Relaxed structures from a DFT study of interstitial Zn at the Sb core of the 90° Shockley partial in GaSb (F-43m)

They can include metastable forms and reference structures, such as a clean host or a free molecule. Learned potentials proposed many of the starting structures, and made any amorphous part.

The defect in the dipole's cell (Ga288Sb288Zn, charge +1), relaxed in r2SCAN:
577
Lattice="21.2393 -21.3152 0.0118 23.7565 21.3152 -0.032 0 0 17.3492" pbc="T T T"
Sb 22.125 -18.203 0.012
Ga 24.601 -17.304 0.013
Sb 16.975 -14.635 0.009
Sb 24.488 -14.647 0.01
Ga 19.484 -13.747 0.013
Ga 26.955 -13.713 0.005
Sb 11.876 -11.108 0.017
Sb 19.44 -11.086 0.011
Sb 26.918 -11.072 0.003
Ga 21.948 -10.206 0.009
Sb 29.423 -7.561 0
Sb 21.972 -7.547 0.012
Ga 24.477 -6.658 0.01
Ga 31.917 -6.705 0.018
Ga 9.307 -6.623 0.014
Ga 16.976 -6.649 0.002
Sb 31.955 -4.056 0.029
Sb 9.217 -3.956 0.017
Sb 17.095 -3.987 -0.002
Sb 24.581 -3.998 0.017
Ga 4.159 -3.101 0.015
Ga 19.644 -3.111 0.006
Ga 27.083 -3.099 0.015
Sb 19.991 -0.462 0.006
Sb 27.357 -0.44 0.02
Ga 1.257 0.457 0.037
Ga 22.501 0.458 -0.005
Ga 29.856 0.492 0.034
Sb 22.844 3.104 0.003
Sb 30.415 3.094 -0.005
Sb 38.36 3.064 0.007
Sb 15.515 3.234 0.002
Ga 33.048 3.871 0.049
Ga 25.367 4.012 0.007
Ga 40.857 4.023 -0.013
Ga 17.993 4.054 0.003
Sb 33.086 6.577 0.008
Sb 18.067 6.687 0.004
Sb 25.496 6.669 0.002
Ga 35.617 7.508 -0.012
Ga 20.551 7.565 -0.003
Ga 28.016 7.551 0.006
Sb 20.577 10.213 -0.003
Sb 28.062 10.215 -0.002
Ga 15.612 11.048 0.015
Ga 23.064 11.108 -0.01
Ga 30.581 11.094 0.006
Sb 15.591 13.685 0.046
Sb 23.03 13.765 -0.016
Sb 30.559 13.766 -0.009
Ga 18.066 14.57 -0.022
Ga 25.523 14.657 -0.015
Sb 25.419 17.315 -0.023
Ga 20.426 18.178 -0.018
Ga 34.462 -3.272 0.132
Sb 3.792 -0.444 0.099
Ga 8.601 0.436 0.079
Ga 14.942 0.675 0.34
Sb 34.979 -0.693 0.635
Ga 12.654 0.665 1.342
Sb 37.625 -0.656 1.921
Sb 13.225 -3.862 2.006
Sb 11.874 3.156 2.027
Sb 30.626 -11.096 2.148
Ga 13.171 -6.552 2.095
Ga 15.851 -3.047 2.146
Sb 31.048 -0.494 2.145
Ga 7.034 4.059 2.123
Ga 14.286 4.148 2.134
Ga 9.418 7.592 2.101
Sb 21.672 17.285 2.147
Ga 24.139 18.193 2.146
Sb 18.398 -18.189 2.177
Ga 20.886 -17.287 2.182
Sb 20.754 -14.636 2.177
Sb 28.188 -14.618 2.155
Ga 15.654 -13.797 2.178
Ga 23.246 -13.751 2.175
Sb 15.647 -11.109 2.171
Sb 23.198 -11.096 2.173
Ga 33.127 -10.286 2.16
Ga 10.62 -10.167 2.188
Ga 18.17 -10.21 2.182
Ga 25.688 -10.2 2.175
Sb 33.113 -7.66 2.165
Sb 10.634 -7.469 2.178
Sb 18.203 -7.537 2.19
Sb 25.708 -7.549 2.175
Ga 20.729 -6.661 2.184
Ga 28.203 -6.672 2.167
Sb 5.463 -3.967 2.192
Sb 20.845 -3.997 2.195
Sb 28.286 -4.015 2.172
Ga 38.012 -3.268 2.151
Ga 30.779 -3.153 2.196
Ga 23.366 -3.097 2.186
Ga 7.971 -3.022 2.229
Sb 16.4 -0.43 2.247
Sb 23.643 -0.441 2.198
Ga 18.891 0.445 2.209
Ga 26.158 0.477 2.18
Ga 42.568 0.482 2.158
Sb 4.598 3.104 2.171
Sb 19.144 3.099 2.174
Sb 26.608 3.113 2.175
Ga 36.936 3.86 2.16
Ga 21.638 4.001 2.176
Ga 29.18 3.989 2.188
Sb 36.88 6.567 2.152
Sb 21.761 6.657 2.168
Sb 29.281 6.657 2.175
Sb 14.349 6.76 2.168
Ga 31.834 7.496 2.193
Ga 16.847 7.558 2.171
Ga 24.259 7.563 2.17
Sb 16.857 10.191 2.178
Sb 24.306 10.223 2.164
Sb 31.867 10.194 2.17
Ga 19.334 11.084 2.166
Ga 26.81 11.118 2.164
Sb 19.301 13.731 2.161
Sb 26.792 13.781 2.158
Ga 21.776 14.632 2.156
Ga 29.301 14.682 2.163
Sb 23.817 20.855 2.165
Ga 35.591 -6.817 2.252
Sb 35.564 -4.185 2.327
Ga 5.096 0.462 2.252
Sb 34.282 3.004 2.269
Sb 7.682 -0.357 2.416
Ga 33.514 0.446 2.54
Sb 12.663 -0.378 3.872
Ga 12.075 -2.976 4.227
Sb 41.262 -0.463 4.24
Ga 38.696 0.457 4.178
Ga 10.673 4.108 4.227
Sb 24.481 -14.651 4.345
Sb 16.971 -14.648 4.34
Ga 19.482 -13.758 4.343
Ga 26.959 -13.763 4.339
Sb 19.445 -11.097 4.343
Sb 26.904 -11.117 4.339
Ga 29.387 -10.25 4.323
Ga 14.39 -10.161 4.329
Ga 21.953 -10.213 4.342
Sb 21.984 -7.554 4.343
Sb 29.377 -7.618 4.333
Sb 14.407 -7.467 4.304
Ga 31.877 -6.847 4.333
Ga 24.486 -6.655 4.342
Sb 31.873 -4.231 4.333
Sb 39.226 -4.072 4.344
Sb 24.599 -3.998 4.342
Ga 27.101 -3.101 4.34
Sb 27.367 -0.447 4.331
Ga 29.868 0.438 4.291
Ga 1.272 0.465 4.338
Sb 15.432 3.104 4.281
Sb 22.853 3.109 4.347
Sb 38.328 3.095 4.309
Sb 8.204 3.228 4.326
Ga 17.92 3.979 4.335
Ga 25.377 4.018 4.342
Ga 40.849 4.009 4.303
Sb 18.037 6.632 4.336
Sb 10.654 6.737 4.256
Sb 25.507 6.681 4.337
Ga 20.524 7.531 4.334
Ga 35.624 7.507 4.33
Ga 13.128 7.6 4.337
Ga 28.029 7.574 4.337
Sb 13.118 10.222 4.34
Sb 20.564 10.184 4.329
Sb 28.086 10.244 4.33
Ga 23.05 11.092 4.332
Ga 30.611 11.144 4.329
Sb 23.021 13.749 4.326
Sb 30.623 13.832 4.323
Ga 18.06 14.594 4.334
Ga 25.511 14.642 4.324
Sb 25.399 17.299 4.317
Ga 20.422 18.198 4.303
Sb 22.133 -18.199 4.351
Ga 24.609 -17.299 4.352
Sb 11.879 -11.108 4.351
Ga 16.951 -6.61 4.357
Ga 9.39 -6.502 4.355
Sb 17.035 -3.937 4.369
Sb 9.414 -3.791 4.358
Ga 4.129 -3.116 4.35
Ga 19.605 -3.087 4.361
Sb 3.776 -0.456 4.357
Sb 19.949 -0.438 4.445
Ga 15.145 0.432 4.395
Ga 22.484 0.461 4.4
Sb 30.422 3.061 4.366
Ga 33.045 3.897 4.444
Sb 33.086 6.592 4.393
Ga 15.622 11.027 4.354
Sb 15.609 13.654 4.381
Ga 34.29 -3.295 4.493
Ga 8.792 0.662 4.687
Sb 33.793 -0.7 4.991
Ga 11.072 0.651 5.697
Sb 31.173 -0.661 6.302
Sb 37.698 -0.502 6.391
Ga 42.506 0.459 6.425
Sb 11.82 3.141 6.376
Ga 9.428 7.578 6.444
Sb 18.366 -18.203 6.509
Ga 20.863 -17.304 6.516
Sb 20.739 -14.647 6.517
Sb 28.187 -14.608 6.524
Ga 23.235 -13.764 6.516
Ga 15.704 -13.741 6.508
Sb 15.673 -11.071 6.494
Sb 23.188 -11.107 6.515
Sb 30.63 -11.1 6.489
Ga 33.118 -10.25 6.521
Ga 10.622 -10.169 6.519
Ga 18.194 -10.195 6.509
Ga 25.678 -10.215 6.505
Sb 25.695 -7.565 6.511
Sb 33.109 -7.624 6.527
Sb 10.633 -7.473 6.521
Sb 18.227 -7.532 6.506
Ga 20.751 -6.656 6.511
Ga 28.189 -6.704 6.506
Ga 13.167 -6.555 6.493
Sb 28.251 -4.059 6.511
Sb 5.438 -4.002 6.509
Sb 20.873 -3.998 6.51
Sb 13.212 -3.863 6.482
Ga 30.742 -3.261 6.484
Ga 37.968 -3.169 6.486
Ga 23.398 -3.097 6.515
Ga 7.933 -3.05 6.507
Sb 23.74 -0.448 6.532
Ga 26.252 0.478 6.521
Sb 4.598 3.119 6.511
Sb 19.115 3.092 6.513
Sb 26.608 3.123 6.512
Ga 14.303 4.009 6.467
Ga 21.624 3.993 6.508
Ga 29.159 4.007 6.503
Ga 37.039 3.99 6.511
Ga 7.046 4.072 6.522
Sb 14.327 6.659 6.489
Sb 21.752 6.653 6.507
Sb 29.276 6.672 6.507
Sb 36.952 6.658 6.494
Ga 16.819 7.513 6.503
Ga 24.254 7.553 6.504
Ga 31.811 7.551 6.526
Sb 16.85 10.151 6.513
Sb 24.301 10.212 6.501
Sb 31.858 10.229 6.507
Ga 19.329 11.057 6.497
Ga 26.807 11.101 6.499
Sb 19.307 13.704 6.488
Sb 26.781 13.763 6.493
Ga 21.771 14.643 6.489
Ga 29.288 14.652 6.488
Sb 21.668 17.302 6.477
Ga 24.14 18.208 6.482
Sb 23.815 20.871 6.465
Ga 35.601 -6.812 6.551
Sb 35.574 -4.183 6.593
Ga 15.801 -3.007 6.56
Sb 7.346 -0.433 6.615
Ga 4.872 0.46 6.559
Ga 18.645 0.453 6.598
Sb 34.519 3.062 6.597
Sb 16.05 -0.346 6.746
Ga 35.261 0.488 6.824
Sb 11.07 -0.411 8.207
Ga 38.903 0.43 8.534
Sb 14.443 -7.515 8.64
Sb 39.22 -4.099 8.63
Ga 11.716 -3.006 8.555
Sb 27.549 -0.451 8.622
Sb 41.393 -0.467 8.627
Ga 30.143 0.454 8.604
Sb 30.469 3.098 8.641
Ga 10.687 4.09 8.562
Sb 10.644 6.718 8.613
Ga 18.062 14.574 8.645
Ga 20.415 18.184 8.645
Sb 22.124 -18.203 8.687
Ga 24.6 -17.304 8.688
Sb 16.974 -14.637 8.682
Sb 24.488 -14.647 8.685
Ga 19.483 -13.747 8.688
Ga 26.954 -13.713 8.679
Sb 11.881 -11.096 8.691
Sb 19.443 -11.084 8.685
Sb 26.918 -11.072 8.678
Ga 14.404 -10.193 8.667
Ga 21.953 -10.203 8.684
Ga 29.41 -10.204 8.658
Sb 29.425 -7.559 8.674
Sb 21.984 -7.542 8.687
Ga 24.492 -6.651 8.684
Ga 31.918 -6.703 8.692
Ga 9.307 -6.622 8.691
Ga 16.979 -6.645 8.677
Sb 31.966 -4.055 8.688
Sb 9.217 -3.955 8.694
Sb 17.098 -3.983 8.673
Sb 24.61 -3.99 8.687
Ga 4.158 -3.101 8.69
Ga 19.647 -3.107 8.681
Ga 27.122 -3.092 8.681
Sb 19.995 -0.458 8.682
Ga 1.249 0.455 8.704
Ga 22.508 0.459 8.67
Sb 8.267 3.112 8.661
Sb 22.847 3.106 8.678
Sb 38.352 3.058 8.661
Sb 15.513 3.235 8.679
Ga 33.067 3.927 8.703
Ga 25.371 4.014 8.678
Ga 40.848 4.018 8.658
Ga 17.99 4.058 8.68
Sb 33.095 6.614 8.676
Sb 18.064 6.69 8.68
Sb 25.497 6.671 8.676
Ga 28.019 7.549 8.678
Ga 35.629 7.524 8.66
Ga 13.128 7.564 8.654
Ga 20.547 7.569 8.674
Sb 13.119 10.193 8.664
Sb 20.575 10.216 8.674
Sb 28.063 10.214 8.673
Ga 15.618 11.018 8.678
Ga 23.062 11.112 8.667
Ga 30.581 11.096 8.682
Sb 15.603 13.646 8.693
Sb 23.028 13.768 8.66
Sb 30.559 13.767 8.668
Ga 25.521 14.66 8.661
Sb 25.417 17.317 8.652
Ga 34.472 -3.278 8.802
Sb 3.787 -0.444 8.771
Ga 8.603 0.435 8.756
Ga 14.936 0.677 9.019
Sb 34.983 -0.688 9.202
Ga 12.651 0.666 10.022
Sb 37.624 -0.661 10.575
Sb 13.226 -3.862 10.681
Sb 11.872 3.157 10.704
Sb 18.391 -18.192 10.848
Sb 28.187 -14.616 10.831
Sb 15.65 -11.107 10.844
Sb 23.202 -11.094 10.849
Sb 30.622 -11.093 10.824
Ga 33.116 -10.271 10.844
Ga 28.214 -6.662 10.844
Ga 13.172 -6.552 10.77
Sb 28.311 -4.005 10.85
Ga 38.007 -3.278 10.814
Ga 15.851 -3.046 10.82
Sb 23.709 -0.442 10.836
Ga 26.258 0.463 10.784
Ga 42.542 0.475 10.804
Sb 4.597 3.105 10.846
Sb 19.143 3.103 10.849
Sb 26.627 3.108 10.834
Ga 36.936 3.856 10.821
Ga 21.638 4.003 10.848
Ga 29.199 3.969 10.84
Ga 7.033 4.061 10.798
Ga 14.284 4.149 10.811
Sb 29.292 6.643 10.839
Sb 36.885 6.565 10.821
Sb 21.76 6.66 10.843
Sb 14.349 6.76 10.846
Ga 9.416 7.594 10.778
Ga 16.846 7.56 10.85
Ga 24.258 7.565 10.843
Sb 24.305 10.224 10.838
Sb 31.868 10.197 10.848
Ga 19.331 11.09 10.841
Ga 26.81 11.117 10.838
Sb 19.294 13.737 10.834
Sb 26.791 13.781 10.833
Ga 21.77 14.637 10.829
Ga 29.3 14.681 10.839
Sb 21.662 17.29 10.815
Ga 24.131 18.196 10.817
Sb 23.798 20.857 10.826
Ga 20.881 -17.289 10.855
Sb 20.753 -14.636 10.852
Ga 15.656 -13.796 10.851
Ga 23.246 -13.75 10.85
Ga 10.623 -10.168 10.865
Ga 18.173 -10.207 10.855
Ga 25.692 -10.195 10.851
Sb 33.104 -7.642 10.854
Sb 10.635 -7.469 10.854
Sb 18.208 -7.534 10.863
Sb 25.719 -7.543 10.851
Ga 35.607 -6.884 10.893
Ga 20.735 -6.657 10.855
Sb 35.595 -4.276 10.944
Sb 5.461 -3.967 10.868
Sb 20.858 -3.993 10.863
Ga 23.384 -3.093 10.85
Ga 30.81 -3.144 10.862
Ga 7.969 -3.022 10.905
Sb 31.124 -0.49 10.863
Sb 16.399 -0.429 10.92
Ga 18.889 0.448 10.88
Ga 5.091 0.461 10.924
Sb 34.285 3.019 10.902
Ga 31.839 7.5 10.867
Sb 16.855 10.192 10.857
Sb 7.679 -0.357 11.09
Ga 33.582 0.447 11.124
Sb 12.664 -0.379 12.549
Ga 38.735 0.44 12.825
Ga 12.074 -2.977 12.902
Sb 41.297 -0.459 12.928
Ga 10.672 4.111 12.903
Sb 10.654 6.74 12.931
Sb 22.132 -18.197 13.023
Ga 24.609 -17.295 13.026
Sb 16.97 -14.654 13.014
Sb 24.486 -14.644 13.019
Ga 19.48 -13.76 13.018
Ga 26.966 -13.749 13.014
Sb 11.881 -11.115 13.026
Sb 19.444 -11.099 13.017
Sb 26.919 -11.099 13.015
Ga 14.391 -10.164 13.002
Ga 21.952 -10.214 13.016
Ga 29.403 -10.216 12.999
Sb 21.984 -7.554 13.016
Sb 29.41 -7.575 13.013
Sb 14.408 -7.469 12.978
Ga 24.486 -6.654 13.015
Ga 31.905 -6.737 13.022
Ga 16.953 -6.61 13.029
Ga 9.389 -6.504 13.031
Sb 31.93 -4.098 13.038
Sb 39.224 -4.06 13.018
Sb 24.603 -3.997 13.013
Sb 17.039 -3.937 13.04
Sb 9.413 -3.792 13.033
Ga 4.123 -3.115 13.024
Ga 19.611 -3.087 13.027
Ga 27.108 -3.102 13.014
Sb 35.06 -0.704 13.002
Sb 3.767 -0.455 13.026
Sb 27.367 -0.446 12.99
Ga 1.262 0.466 13.002
Ga 22.513 0.456 13.038
Ga 29.865 0.457 12.979
Sb 15.433 3.103 12.955
Sb 22.859 3.106 13.012
Sb 30.421 3.071 13.045
Sb 38.321 3.079 12.975
Sb 8.204 3.23 13.001
Ga 17.92 3.983 13.011
Ga 25.385 4.009 13.003
Ga 40.84 4.002 12.976
Sb 18.035 6.637 13.016
Sb 25.511 6.673 13.004
Ga 20.523 7.533 13.009
Ga 35.628 7.498 13.002
Ga 13.128 7.605 13.013
Ga 28.034 7.563 13.002
Sb 13.119 10.229 13.015
Sb 20.562 10.187 13.004
Sb 28.087 10.236 13.001
Ga 15.624 11.034 13.036
Ga 23.048 11.094 13.006
Ga 30.611 11.14 13.007
Sb 23.016 13.751 12.999
Sb 30.623 13.83 12.999
Ga 18.058 14.604 13.009
Ga 25.507 14.643 12.997
Sb 25.393 17.3 12.989
Ga 20.424 18.201 12.979
Ga 34.409 -3.277 13.087
Sb 19.969 -0.439 13.1
Ga 15.146 0.431 13.069
Ga 33.044 3.882 13.084
Sb 33.091 6.583 13.067
Sb 15.608 13.66 13.061
Ga 8.791 0.664 13.361
Ga 11.071 0.652 14.371
Zn 33.239 -0.443 14.807
Sb 11.821 3.142 15.05
Sb 37.857 -0.484 15.138
Ga 42.532 0.462 15.108
Ga 14.304 4.008 15.14
Ga 9.429 7.586 15.118
Sb 23.832 20.872 15.146
Sb 18.364 -18.204 15.185
Ga 20.861 -17.305 15.191
Sb 20.739 -14.649 15.191
Sb 28.189 -14.604 15.198
Ga 15.701 -13.751 15.182
Ga 23.234 -13.766 15.19
Sb 15.669 -11.079 15.168
Sb 23.185 -11.111 15.189
Sb 30.633 -11.09 15.163
Ga 10.621 -10.175 15.193
Ga 18.19 -10.2 15.183
Ga 25.673 -10.221 15.18
Ga 33.119 -10.234 15.19
Sb 25.682 -7.575 15.187
Sb 33.115 -7.603 15.199
Sb 10.633 -7.478 15.195
Sb 18.223 -7.537 15.179
Ga 35.606 -6.79 15.236
Ga 20.746 -6.66 15.183
Ga 28.172 -6.718 15.184
Ga 13.167 -6.558 15.167
Sb 28.219 -4.081 15.198
Sb 5.435 -4.002 15.182
Sb 20.867 -4.001 15.181
Sb 13.213 -3.865 15.155
Ga 30.695 -3.256 15.203
Ga 37.988 -3.172 15.184
Ga 23.391 -3.101 15.184
Ga 7.931 -3.049 15.181
Ga 15.804 -3.009 15.232
Sb 30.799 -0.627 15.204
Sb 23.719 -0.452 15.194
Ga 4.867 0.46 15.23
Ga 26.219 0.482 15.178
Sb 4.598 3.121 15.185
Sb 19.119 3.09 15.184
Sb 26.6 3.123 15.185
Ga 21.629 3.987 15.177
Ga 29.149 4.011 15.186
Ga 37.046 3.968 15.186
Ga 7.045 4.075 15.196
Sb 21.755 6.649 15.177
Sb 36.946 6.642 15.172
Sb 14.329 6.658 15.16
Sb 29.272 6.672 15.183
Ga 16.817 7.523 15.184
Ga 24.258 7.547 15.174
Ga 31.813 7.534 15.205
Sb 16.846 10.165 15.2
Sb 24.302 10.208 15.171
Sb 31.859 10.217 15.183
Ga 19.328 11.06 15.172
Ga 26.807 11.097 15.17
Sb 19.304 13.707 15.163
Sb 26.78 13.76 15.164
Ga 21.77 14.642 15.165
Ga 29.286 14.652 15.162
Sb 21.667 17.301 15.154
Ga 24.139 18.207 15.159
Sb 35.583 -4.157 15.267
Sb 7.343 -0.432 15.288
Ga 18.66 0.45 15.261
Sb 34.505 3.041 15.265
Sb 16.06 -0.348 15.415
Ga 35.448 0.527 15.595
Sb 11.069 -0.412 16.879
Ga 11.716 -3.006 17.228
Ga 10.688 4.092 17.234
Ga 14.399 -10.201 17.341
Ga 29.411 -10.205 17.333
Sb 14.439 -7.521 17.314
Sb 39.229 -4.104 17.325
Sb 41.454 -0.469 17.326
Ga 38.991 0.454 17.307
Sb 8.268 3.114 17.334
Sb 10.646 6.72 17.285
Ga 13.131 7.563 17.322
Sb 13.124 10.193 17.328
